1. polar orthorhombic (Pca21) ZrO2 with Co on 6.25% of the cation sites and compensating vacancies on 3.12% of the O sites, stress-free, one quasi-random Zr30Co2O62 cell, single domain, axis 1 the long one and 3 along the polarization as counted from fluorite: DFT-HSE06 (remark: not checked against measurements) piezoelectric constant e33 -1.05 C/m², piezoelectric constant e31 -1.73 C/m², piezoelectric constant e32 -1.71 C/m², piezoelectric constant e15 -0.27 C/m², piezoelectric constant e24 0.53 C/m²
2. WOCl2* → WOCl* + Cl* on the Si-terminated tetragonal WSi2(112) surface: r2SCAN+rVV10//rev-vdW-DF2 (remark: this method puts whole depositions too far uphill) reaction energy (each species adsorbed separately) -1.03 eV
3. tetragonal AlTiN2 [I4_1/amd, tetragonal], Mo at the Al position (Mo_Al), alloy with an ordered atomic arrangement: DFT-r2SCAN Bader charge of Mo 1.35 e, magnetic moment of Mo 0.0 μB, relaxation volume 3.3 Å³, shortest Mo-N distance 2.12 Å
4. P21/c ZrO2 with 6.25% of the cations replaced by Nd, charge-balanced by O vacancies at 1.56% site concentration, epitaxially strained to the (111) plane of the polar phase at 0% biaxial strain, in its own lowest-energy orientation, single Zr30Nd2O63 SQS: r2SCAN+rVV10 density 6.230 g/cm³, effective polar phonon frequency 326 cm-1
5. monoanion [WO2Cl2(OH)(H2O)]⁻ in water solution, distorted octahedral, S = 0: B3LYP-D4/C-PCM with no outer waters O-H bond length of the most positive H 0.972 Å, zero-point energy 121.1 kJ/mol, coordination number of W 6
6. adsorption structure of AsH3 on dehydrated a-SiO2 bearing 1.4 free OH nm⁻² and strained, surface-exposed silicon atoms, adsorbed without dissociation, 0.69/nm²: rev-vdW-DF2//r2SCAN+rVV10 (remark: the same calculation in r2SCAN+rVV10 missed its lab check; one small patch, and a learned potential made the glass; the surface is metastable, as it has a lower form) adsorption energy (negative if bound) -0.34 eV
7. 4H-silicon carbide, N–P defect pair (N_C–P_C), 4H polytype, charge +1, spin 1/2, on the hexagonal site of C and the hexagonal site of C, about C1 symmetry, nucleus: C with 4 Si at 1.87 to 1.89 Å, 3.26 Å from the atom with the most spin: r2SCAN on HSE06 geometries (remark: sensitive to the k-mesh) net spin on the atom (in its Voronoi cell) 0.029 electrons
8. the aqueous equilibrium [Ru(H2O)6]³⁺ + C3H3NS ⇌ [Ru(C3H3NS)(H2O)5]³⁺ + H2O, ligand, in any protonation state: thiazole: PBE0-D3(BJ)/SMD//B3LYP-D4 with 12 explicit outer waters (remark: the same calculation in ωB97M-V/SMD missed its lab check; the method's mean absolute error on like measurements is 2.2 log units) log10 of the binding constant at 25 °C 8.0
9. zinc-blende AlAs [F-43m], Mg on Al's site, charge -1, no free-carrier scattering, 1e20 defects/cm³: r2SCAN + T-matrix and Boltzmann transport (remark: this method missed its lab check on dopants that give free carriers; the defect's scattering is probably a little low) lattice thermal conductivity at 300 K (with only the defect's force-constant change) 54.3 W/(m K)
10. gas-phase reaction VO(OiPr)3 → V(OiPr)3 + O: a collision-limit estimate on ωB97M(2)//PBE0-D3(BJ) (remark: not checked against measurements; the functionals disagree widely) log10 of an upper bound on the high-pressure rate constant in s⁻¹ (200 °C) -53.9, log10 of an upper bound on the high-pressure rate constant in s⁻¹ (300 °C) -41.0, log10 of an upper bound on the high-pressure rate constant in s⁻¹ (400 °C) -32.0
11. polar Pca2₁ phase of Hf0.5Zr0.5O2 with 12.5 cat.% Al and F on 6.25% of anion sites, fully relaxed Hf14Zr14Al4O60F4 supercell, one special quasi-random structure: DFT (LDA) (remark: not checked against measurements; a more distorted form of the stress-free polar phase is lower) mean optical permittivity 4.97
12. glassy Ta2O5, one H2O molecule, closest guest–host pair H···O at 1.77 Å, in one cell's bottleneck, bounded by a ring of 5 Ta plus 5 O and centred 1.7 Å from the nearest atom of the glass without the guest: r2SCAN on r2SCAN+rVV10 geometries (remark: not checked against measurements; a learned potential made the glass; for the intact gas, which may also react with the glass; a lower path may be missing) barrier to permeation (highest point of the easiest path through the glass, relative to the free gas) 1.26 eV, barrier to diffusion (highest point of the easiest path through the glass, relative to the lowest site) 2.21 eV
13. H at an interstitial site in amorphous In-Ga-Zn oxide (In:Ga:Zn = 1:4:1 at. ratio), N = 174 atoms, sample 8: HSE06 + transition-state theory with r2SCAN prefactors (remark: a learned potential made the glass; the activation energy is too high, to judge by measurements) activation energy of the defect's diffusivity (charge +1, 100 to 400 °C) 1.48 eV, log10 of the diffusivity's Arrhenius prefactor in cm²/s (charge +1, 100 to 400 °C) -0.2
14. 2H-phase MoSe2 (P63/mmc) with 6.25% substitution of Br for Se (dopant density 2.0×10²¹ cm⁻³), ordered uncharged dopants in a bulk layered crystal, r2SCAN+rVV10-optimized lattice of the undoped material, spin-orbit effects ignored: r2SCAN on r2SCAN+rVV10 geometries (remark: not checked against measurements) energy of the conduction valley at 0.25 of the way from K to H relative to the band edge (undoped host) 0.179 eV, change on doping in the energy of the conduction valley at 0.25 of the way from K to H relative to the band edge 0.204 eV, depth of the valence valley at K below the valence band edge (undoped host) 0.323 eV, change on doping in the depth of the valence valley at K below the valence band edge -0.037 eV
15. clean W(110), reaction [C6H4N3]H* + HfCl4 → [C6H4N3]HfCl3* + HCl at a full inhibitor layer of benzotriazole (bound by benzotriazole → C6H5N3*; 2.0 per nm²), slab cell with a surface area of 1.48 nm²: rev-vdW-DF2//r2SCAN+rVV10 (remark: not checked against measurements) reaction energy (from the separated reactants to the adsorbed products) -0.16 eV, reaction energy (from the separated reactants to the separated products) 0.27 eV
16. the gas-phase abstraction Ru(Me-amd)2(CO)2 + H → Ru(CH3NC(CH2)NCH3)(Me-amd)(CO)2 + H2, Me-amd: N,N'-dimethylacetamidinate: transition-state theory with Eckart tunneling on PW6B95-D3(BJ)//ωB97X-D3(BJ) (remark: not checked against measurements) log10 of the rate constant in cm³ molecule⁻¹ s⁻¹ (100 °C, high-pressure limit) -14.1, log10 of the rate constant in cm³ molecule⁻¹ s⁻¹ (200 °C, high-pressure limit) -13.5, log10 of the rate constant in cm³ molecule⁻¹ s⁻¹ (300 °C, high-pressure limit) -13.1, log10 of the rate constant in cm³ molecule⁻¹ s⁻¹ (400 °C, high-pressure limit) -12.8
17. WCl6 + SiH3N(CH3)2 → W(N(CH3)2)Cl5 + SiH3Cl (ligand exchange, gas phase): transition-state theory with Eckart tunneling on ωB97M-V//ωB97X-D3(BJ) (remark: not checked against measurements; part of the path wasn't followed, so the barrier may be higher) log10 of the reaction probability per collision (100 °C, high-pressure limit) -18.7, log10 of the reaction probability per collision (200 °C, high-pressure limit) -16.2, log10 of the reaction probability per collision (300 °C, high-pressure limit) -14.5, log10 of the reaction probability per collision (400 °C, high-pressure limit) -13.3
18. Langmuir–Hinshelwood reaction O* + H2O* → 2 OH* on Co(0001): harmonic transition-state theory on r2SCAN+rVV10//rev-vdW-DF2 (remark: the same calculation in rev-vdW-DF2 missed its lab check on barriers; a lower minimum lies just before the saddle) log10 of the forward rate constant in s⁻¹ (200 °C, per site at unit coverages) 11.8, log10 of the forward rate constant in s⁻¹ (300 °C, per site at unit coverages) 11.9, log10 of the forward rate constant in s⁻¹ (400 °C, per site at unit coverages) 11.9
19. InGaZnO4 (amorphous, quench rate = 3 K/ps), 24 Ga atoms, melt-quench model no. 5, without defects: HSE06 on r2SCAN geometries (remark: such values missed their lab check; a learned potential made the glass) mean size of the quadrupole coupling C_Q of ⁷¹Ga (over all) 16.2 MHz, mean size of the quadrupole coupling C_Q of ⁷¹Ga (over the 19 bonded to 4 O) 17.0 MHz, mean size of the quadrupole coupling C_Q of ⁷¹Ga (over the 4 bonded to 5 O) 14.8 MHz
20. magnesium and silicon co-doped GaN, rocksalt phase, at 12.5% and 12.5% of the cation sites, respectively, fully relaxed Ga36Mg6Si6N48 supercell, one special quasi-random structure: DFT-PBEsol (remark: not checked against measurements) lattice constant a 4.200 Å
21. elementary step CH2CNCH* + * → CH2CNC* + H* on Ir(111): harmonic transition-state theory on r2SCAN+rVV10//rev-vdW-DF2 (remark: the same calculation in rev-vdW-DF2 missed its lab check on barriers) log10 of the forward rate constant in s⁻¹ (200 °C) 9.2, log10 of the forward rate constant in s⁻¹ (300 °C) 9.9, log10 of the forward rate constant in s⁻¹ (400 °C) 10.3, log10 of the backward rate constant in s⁻¹ (300 °C, per site at unit coverages) 8.5
22. hydroxylated m-ZrO2(-111) surface (4.5 bridging OH/nm²), reaction O-[C3H9Si]* + Zr(NMe2)4 → O-Zr(NMe2)3* + [C3H9Si]NMe2 (Zr(NMe2)4 = tetrakis(dimethylamido)zirconium) at a full inhibitor layer of (dimethylamino)trimethylsilane (bound by SiMe3(NMe2) + H* → SiC3H9* + C2H7N; 3.0 per nm²), slab cell with a surface area of 1.33 nm²: rev-vdW-DF2//r2SCAN+rVV10 (remark: not checked against measurements; a higher saddle may lie on the way; from a constrained structure, not a true saddle) transition-state energy (relative to the separated reactants) 3.07 eV, activation barrier (from the adsorbed state) 3.70 eV
23. the reaction CH2CCH2* → CH2CCH* + H* on N-terminated ε-TaN(10-11): optB88-vdW//rev-vdW-DF2 (remark: the same calculation in rev-vdW-DF2 missed its lab check) activation barrier from the adsorbed reactant 0.43 eV, energy of the transition state relative to the gas-phase reactant -2.96 eV
24. zircon-type ZrSiO4, vacancy on the Zr sublattice (V_Zr), charge -3, spin 1/2, about Cs symmetry, nucleus: O with 1 Si at 1.61 Å and 2 Zr at 2.15 to 2.30 Å, 2.73 Å from the atom with the most spin, mean of 2 alike: r2SCAN on HSE06 geometries (remark: this charge is never the stable one; the state is in doubt) quadrupole coupling eQVzz/h of ¹⁷O -2.47 MHz, net spin on the atom (in its Voronoi cell) 0.030 electrons